First-principles data

| formula | space group | system | measured | functional | E_f [eV/atom] |
|---|---|---|---|---|---|
| Mn2TiO4 | Imma | - | Mn2TiO4 (phase not stated): formation enthalpy -1753.1 kJ/mol (298 K) | r²SCAN+U | -2.57 |
| LiZnTeCl | Pca21 | - | - | r²SCAN+D4 | -1.22 |
| B₂O₃ | C2 | - | B2O3 (phase not stated): formation enthalpy -1272.8 kJ/mol (298 K) | DFT (r2SCAN) | -2.51 |
| Mg₂MnF₆ | P4₂/mnm | - | - | DFT (r2SCAN) | -3.51 |
| Ba₂MgUO₆ | Fm3̄m | - | formation enthalpy -3245.9 kJ/mol (298.15 K) | r²SCAN+U | -3.31 |
| CaPbS2 | P4/nmm | - | - | DFT (r2SCAN) | -1.54 |
| V₃S₄ | C2/m | NM calculation | - | DFT (r2SCAN) | -1.12 |
| TbRhZn | Pnma | - | - | DFT-PBE | -0.71 |
| Cd₃In₂S₆ | P3m1 | - | - | r²SCAN+rVV10 | -0.72 |
| KBi2CuS4 | Cmc21 | - | - | DFT-PBE | -0.56 |
| BiTh2ON | P3m1 | - | - | r²SCANh | -2.25 |
| Y2MnRuO7 | Imma | - | - | r²SCAN+U | -2.74 |
| Na2Co3Ni9As7 | P-6 | - | - | DFT (r2SCAN) | -0.30 |
| CoFeSiO₄ | Imma | - | - | r²SCAN+U | -2.12 |
| Ac2MnTcO6 | Fm-3m | - | - | r²SCAN+U | -2.87 |
| BaZnBi2 | Imm2 | - | - | DFT (r2SCAN) | -0.62 |
| Sr₂MnSbO₆ | C2/m | - | - | r²SCAN+U | -2.53 |
| LiMn₂AsS | P4/nmm | - | - | DFT (r2SCAN) | -0.84 |
| Co3Se2 | P42/nnm | - | - | DFT (r2SCAN) | 0.11 |
| BaMgHgAs2 | I-4m2 | - | - | r²SCAN+rVV10 | -0.84 |
| Cs₂SbCl₆ | I4₁/amd | - | - | HSEsol | -1.50 |
| Ni₂FeCl₆ | P3̄1m | - | - | DFT-PBE | -0.69 |
| K₃CoO₃Br | P6₃/m | - | - | r²SCAN+U+rVV10 | -1.51 |
| Na₁₅Lu₁₅Cd₂O₃₂ | C2 | - | - | hybrid DFT (HSE06) | -2.75 |
| OsInGa₂ | P4₂nm | - | - | DFT (r2SCAN) | -0.17 |
| Ac2NiCoO6 | I4/m | - | - | r²SCAN+U | -2.49 |
| Cu₂Cd₃Se₄ | P4̄m2 | - | - | r²SCAN+rVV10 | -0.45 |
| TlCa2IrO6 | C2/m | - | - | DFT (r2SCAN) | -1.80 |
| FePO4 | C2 | - | FePO4 (phase not stated): formation enthalpy -299.6 kcal/mol, or -2.165 eV/atom (298 K) | DFT (r2SCAN) | -2.08 |
| ThIrSi | I4₁md | - | - | DFT-PBE | -1.01 |
| Cs2NaFe(CN)6 | P21/c | - | - | DFT (r2SCAN) | -0.20 |
| CaLa₂C | R3̄m | - | - | DFT-PBE | -0.07 |